Simulation summary

InCuCoSc (space group F-43m), neutral copper antisite on the scandium site, simulation box of 32 atoms by PBEsol (remark: doubtful) → mean outward NN displacement Δr around the defect -0.159 Å, maximum host-atom displacement 0.177 Å
Cu2ZnSiSe4 (space group P1) by PBEsol (remark: doubtful: the gap is so narrow that the bands may be inverted) → hole effective mass mh* harmonically averaged over directions 0.199 m_e
Zn2Co6C (space group P4/mmm) by PBEsol+DMFT → largest screened d-shell local moment in the paramagnetic phase 0.897 μ_B, largest instantaneous d-shell magnetic moment 1.601 μ_B, quasiparticle mass renormalization 2.247
AlAgY(11-20) slab (space group P-6m2), 9.1 Å thin film by r2SCAN+D3(BJ)-ATM → theoretical bandgap 0.00 eV
GaPt9Hf2 (space group P4/mmm), neutral hafnium vacancy, simulation box of 24 atoms by HISS → density of electronic states g(E) within roughly 0.4 eV on either side of the Fermi level 0.503 states/eV per atom
CuIn2SbSe2 (space group F222) by BEEF-vdW → optical reflectance for 589 nm light 34.94 %, RI at 589 nm 3.595, k at 589 nm 0.994, RI at 193 nm 1.165, k at 193 nm 2.163
Ga2InPtLa(100) slab (space group P4/nmm), 6.6 Å thin film by HSE06 → theoretical bandgap 0.00 eV
Hg8S6TeSe (space group Cm) by HSE06 → enthalpy of formation -0.24 eV per atom
Cu5CsSe3(100) slab (space group Pmma), 14.9 Å thin film by r2SCAN → mean distance to the closest neighbouring atom 2.513 Å, extent of the slab's atomic coordinates along the surface normal 14.32 Å, shortest interatomic contact 2.253 Å
magnesium sulphide (space group P4_2/mnm) by PBEsol → elastic modulus C11 49.65 GPa, elastic modulus C12 51.48 GPa, elastic modulus C13 48.75 GPa, elastic modulus C33 94.96 GPa, elastic modulus C44 15.63 GPa
Pt4SrP6 (space group C2/c) by PBEsol → me* 0.29 m_e
kesterite Cu2ZnGeS4 (space group I-4), Ni substituting for Ge, 1 in 5 by r2SCAN+rVV10 → net spin magnetization integrated over the cell 2 μ_B, maximum local spin moment 1.255 μ_B
Pd14CuBi (space group Amm2), neutral Bi-on-Pd antisite (site 7 of 7), 32-atom cell, from the pure elements by PET-OMAD-S (machine-learned potential) → defect formation energy -0.55 eV
CuTi5Sb2 (space group I4/mcm) by HSE12 → density of electronic states g(E) within roughly 0.4 eV on either side of the Fermi level 0.531 states/eV per atom
K2Li2HfSe4 (space group C2/m), neutral Li vacancy, 27-atom cell by r2SCAN (remark: doubtful: the result may have an error that comes from the set-up or the analysis) → mean outward NN displacement Δr around the defect -0.025 Å
quadruple perovskite Cu3Fe4SrO12, copper-site silver, on 1 of 6 sublattice sites by r2SCAN+rVV10 (remark: doubtful) → density of electronic states g(E) within roughly 0.4 eV on either side of the Fermi level 0.249 states/eV per atom, spin polarisation in the vicinity of the Fermi level 10.33 %, net spin magnetization integrated over the cell 27.05 μ_B, maximum local spin moment 3.313 μ_B